Computed values

Compound & System & Functional & Remark & Result \\
\hline
regular O site near the interface between amorphous InGaZnO4 and amorphous SiO2 on top of it & 3.1 Å into the amorphous InGaZnO4 from interface 2, total charge +1, reaction: O-H → H on another O, sought towards the channel's middle & DFT-HSE06 & one path at one site in one model; not checked against measurements & back-reaction barrier, E_b,rev 0.10 eV \\
H-terminated Si(100)-(2×1), one H per dimer atom & etch step (*Si)2(*SiH)SiH + HF(g) + NH3(g) → (*Si)2(*SiH)SiF + H2(g) + NH3(g) (HF replacing H, with NH3 as the proton's relay), 1.18 nm² surface cell & RPBE//r2SCAN+rVV10 & r2SCAN+rVV10 missed its lab check on barriers; a barrierless path may exist; a higher saddle may lie on the way; the saddle covers only a later part of the step; the saddle covers only part of the step & reverse activation barrier relative to the adsorbed products 1.05 eV \\
H-terminated AlN(0001)-(2×2) with N adatoms & reaction SiH4(g) + H* → SiH3* + H2(g) (exchange with a surface group; the molecule's H atom bonds to the surface group's H atom, and the rest of the molecule stays on the surface) at a surface N adatom, 1.00 nm² surface cell & HSE06-D3(BJ)//r2SCAN+rVV10 & not checked against measurements; the product isn't quite the equation's & E_a,rev (from adsorbed products) 0.09 eV \\
bare Ge(100)-p(2×2) buckled-dimer surface & etch step (*Ge)2(*GeBr)GeBr → (*Ge)2GeBr2 + *Ge (Br moving from its neighbour; once the site has reacted with 1 Br2), 1.28 nm² surface cell & RPBE//r2SCAN+rVV10 & r2SCAN+rVV10 missed its lab check on barriers; other bonds change too; the product isn't quite the equation's; the saddle covers only part of the step; the saddle may be that of another motion & transition-state energy relative to the final state, E_TS − E_FS 0.59 eV \\
a Si dangling bond (backed by three Si) near the interface of SiO2 on Si(001) (model 3) & 0.8 Å into the Si from interface 2, total charge -1, reaction: Si-H + H in a bond of the channel → bare Si + H2 & DFT-r2SCAN & one path at one site in one model; the bonds that change differ from those named; the products have a lower arrangement; the same calculation in HSE06 missed its lab check & back-reaction barrier, E_b,rev 0.43 eV \\
α-cristobalite SiO2(101) with 4.9 single silanols per nm² & reaction O-Sn(NMe2)3* → O-SnH(NMe2)2* + MeN=CH2 (β-hydride elimination; following O-H* + Sn(NMe2)4 → O-Sn(NMe2)3* + HNMe2; the grafted Sn is bonded to one O of the surface), 1.63 nm² cell & rev-vdW-DF2//r2SCAN+rVV10 & not checked against measurements; other bonds change too & E_a,rev (from adsorbed products) 1.68 eV \\
silicon dangling bond with back bonds to two oxygen atoms and one silicon atom near the interface of SiO2 with Si0.75Ge0.25(110) strained to match the silicon lattice & 1.4 Å into the amorphous SiO2 from interface 1, total charge 0, reaction: Si• + H2O → Si-OH + H & DFT-HSE06 & one path at one site in one model; the released atom ends up bonded, not free; an end point may not be fully relaxed; more than one step, with one saddle converged; not checked against measurements & back-reaction barrier, E_b,rev 1.06 eV \\
bare (100)-oriented MgO substrate & etch step *Mg + *OH + HCl(g) → *Mg-Cl + H2O(g) (HCl turning OH into H2O; once the site has reacted with 1 HCl), 1.41 nm² surface cell & rev-vdW-DF2//r2SCAN+rVV10 & not checked against measurements; the product is barely a minimum & E_a,rev (from adsorbed products) 0.00 eV \\